HSE06 run on Co1 Ga1 Mo1 [F4̄3m, No. 216], Mo-site W (W(Mo)), 1 out of 8 (remark: doubtful: it includes the strain energy of another functional's geometry) finished: ΔE_sub = 0.19 eV
HSE06 run on Au1 Rh2 Y5 [Fmmm, No. 69], Au-site Pd (Pd(Au)), 1 out of 4 finished: ΔE_sub = -0.08 eV
PET-MAD-S 1.6 (machine-learned potential) run on Zr2Ta3Ge4 [P21/c], Sc substituting for Ta (14-fold site), 1 in 12 finished: ΔE_sub = -0.54 eV
PBEsol run on B2 La2 N3 Ni2 Y1 [I4/mmm, No. 139], N-site S (S(N)) (next to 1 B), 1 out of 15 finished: ΔE_sub = 1.25 eV
HSE06 run on hexagonal WC [P6̄m2, No. 187], W-site Cr (Cr(W)), 1 out of 18 finished: ΔE_sub = 1.96 eV
r2SCAN run on In1 Ni5 Se1 [P4/mmm, No. 123], Se-site S (S(Se)), 1 out of 4 finished: ΔE_sub = -0.66 eV
SevenNet-l3i5 (machine-learned potential) run on Mo3 Se8 Ta1 [P6̄m2, No. 187], Se-site Br (Br(Se)) (site 4 of 4), 1 out of 24 (remark: doubtful: it includes the strain energy of another functional's geometry) finished: ΔE_sub = 0.48 eV
PBEsol run on NiCu2Al2 [R3m], In substituting for Al (next to 6 Al and 6 Cu), 1 in 14 finished: ΔE_sub = 1.13 eV